First-principles data

- 4H-SiC, Ge_i center, in the energetically most favorable arrangement on its migration route: r²SCAN (remark: a rival form or path lies close; not checked against measurements) defect relaxation volume in charge state +2 at EF = E_VBM 14.8 Å3, relaxation volume of the defect with charge +2, electron chemical potential at the CBM 15.5 Å3
- the gas-phase ion-pair formation e⁻ + SbMe2(iPr) → SbMe2⁻ + iPr⁺ + e⁻: CCSD(T)//ωB97X-D3(BJ) (remark: not checked against measurements) Eth (thermochemical, 0 K) 8.79 eV
- uncovered Pt(111) substrate, one impact of a neutral 6.8 eV Xe atom, 45° off normal, 0 K slab, initial line of flight 1.09 and 1.00 Å from two outermost-layer Pt atoms: r2SCAN molecular dynamics (remark: not checked against measurements; one trajectory, not a mean) number of unhealed bond breaks in the slab 0.00
- Si on C's site near the interface of SiO2 on the polar faces of 4H-SiC, 0.4 Å into the 4H-SiC from interface 2, the C face, (000-1), of 4H-SiC against SiO2, at a site bonded to 4 Si: HISS (remark: one site in one model; includes a wider rearrangement of the stack; the same calculation in HSE06 missed its lab check) effective electron correlation energy, U_eff, of the defect in charge state +1 1.50 eV
- dimerized (100) face of Si0.5Ge0.5 (2×1 reconstruction, every dimer atom singly Cl-terminated), reaction Ge2H6 → GeH2(GeH3)* + H*, slab cell with a surface area of 1.22 nm²: r2SCAN+rVV10 (remark: one random arrangement of the alloy) Ge–Si separation at the saddle point for the bond that forms 2.77 Å, H–Ge separation at the saddle point for the bond that forms 2.05 Å, dTS(Ge–H) of the bond cleaved in the reaction 1.94 Å, lower bound on the saddle-point imaginary frequency 847 cm⁻¹
- Mo(HBr)(NH2)Br adsorbed on Mo/N-terminated β-Mo2N(001): rev-vdW-DF2 (remark: some starts fell apart, so it may be short-lived) shortest Mo_ads–Mo_surf distance 2.27 Å, shortest Br–Mo bond length between adsorbate and surface 2.64 Å, shortest N–Mo bond length between adsorbate and surface 2.14 Å, longest Mo-Br bond length in the adsorbate 2.74 Å, intra-adsorbate Br–H bond length 1.47 Å, intra-adsorbate Mo–N bond length 2.10 Å
- amorphous In-Ga-Zn-O (In:Ga:Zn = 2:1:1), O atom (bonded to 3 In and 1 Ga; to 2 In and 1 Ga without the defect; 2.69 Å from the defect) at an O vacancy holding two H (charge 0; as two H on metals; the missing O was bonded to 4 In; nearest metals In at 1.9 Å, In at 2.4 Å, In at 2.6 Å, In at 3.5 Å and In at 3.6 Å): LAK on r2SCAN geometries (remark: such values missed their lab check; a learned potential made the glass; includes a lasting rearrangement of the glass; the sign means little, as η is near 1) oxygen-17 quadrupolar coupling C_Q 1.66 MHz
- Ni–Zr pair (neutral atoms, isolated), lowest-lying state found, classical elastic scattering, repulsive part of the interaction, vs. relative kinetic energy: scalar-relativistic CCSD(T) (remark: not checked against measurements; less sure, as one determinant describes the pair poorly) diffusion cross-section Q⁽¹⁾ at E = 100 eV 3.65 Å², diffusion cross-section Q⁽¹⁾ at E = 300 eV 2.36 Å², diffusion cross-section Q⁽¹⁾ at E = 1000 eV 1.36 Å², diffusion cross-section Q⁽¹⁾ at E = 3000 eV 0.722 Å²
- oxygen vacancy in a TiN(001)/m-ZrO2(010)/TiN(001) electrode stack, site in the monoclinic-phase ZrO2 film with 3 Zr bonds, 6.5 Å from the electrode's outermost plane at interface 2, 9.2×10¹³ cm⁻²: r²SCAN (remark: one site in one model; not checked against measurements) ΔEf at the gate-electrode Fermi level, O2 molecules as reference 6.34 eV, scavenging energy to move this site's O into the electrode (negative if favourable) (on an inner site of the electrode's N in its middle plane, which is pushed towards the interface or into it) 7.83 eV, ΔE(O at this site + existing V_N in electrode → O on the N site), negative if downhill 1.77 eV, ΔE_seg of O from this site to the nearer interface (negative = favourable) 0.71 eV
- bare a-InGaZnO4, Cl atom (bonded to Zr, and to Zn of the surface) of intact adsorbed ZrCl4, at a coverage of 0.86/nm²: PBEsol ΔSCF on r2SCAN+rVV10 geometries (remark: not checked against measurements; one small patch, and a learned potential made the glass) Cl 2p3/2 core-electron binding energy shift (ΔCEBE) relative to Cl bound to Zr in an isolated ZrCl4 molecule -1.11 eV
- the gas-phase dissociative electron attachment e⁻ + IrCl(CO) → Ir(CO)⁻ + Cl: CCSD(T)//ωB97X-D3(BJ) (remark: not checked against measurements; includes a large, rough spin-orbit shift) Eth (thermochemical, 0 K) 1.85 eV
- Au on Se's site in free-standing monolayer InSe: r2SCAN+rVV10 (remark: the same atoms are lower as another defect; such values missed their lab check) E(+1/0) - E_VBM 1.24 eV, E_CBM - E(+1/0) 0.83 eV, vacuum-referenced (+1/0) charge transition level -5.03 eV
- the aqueous cleavage of the B-O bond of B(OH)F-OSi(OH)3 (a cluster model of borosilicate glass) by OH⁻, 3 further explicit waters, etchant at 1 mol/L, associative path: DLPNO-CCSD(T)/CBS//B3LYP-D4 plus ωB97M-V/SMD solvation (remark: this method missed its lab check; the change with temperature is unreliable) common logarithm of the transition-state theory (TST) rate per bond per second in 1 molar etchant at 80 °C 3.0
- one Ni atom on a perfect GaS monolayer without a substrate, adatom binding site, substrate supercell of 64 atoms: HSE06+rVV10 on r2SCAN+rVV10 geometries highest occupied molecular orbital (HOMO) energy with respect to the vacuum on the atom's side of the sheet -6.51 eV, absolute LUMO level on the vacuum scale, atom side -3.67 eV
- amorphous In-Ga-O with In:Ga = 2:1, In atom (bonded to 5 O; to 6 O without the defect; 2.43 Å from the defect) at an O vacancy (charge +2; the missing O was bonded to 1 In and 2 Ga; nearest metals Ga at 2.3 Å, Ga at 2.4 Å, In at 2.4 Å, Ga at 3.1 Å and Ga at 3.1 Å): r²SCAN (remark: such values missed their lab check, which had only other elements; a learned potential made the glass; the structure isn't a minimum in HSE06; includes a lasting rearrangement of the glass) nuclear quadrupole interaction constant C_Q(¹¹⁵In) 219 MHz, electric-field-gradient (EFG) asymmetry η 0.39
- wurtzite Al0.67Sc0.33N in which Be replaces 8.33% of the cations and O replaces 8.33% of the anions, zero stress, one Al28Sc16Be4N44O4 special quasirandom structure (SQS), single-domain: HSE06 (remark: the same calculation in r2SCAN+rVV10 missed its lab check; uncertain, as one strain is very soft; functionals disagree widely) piezoelectric tensor component d33 21.9 pm/V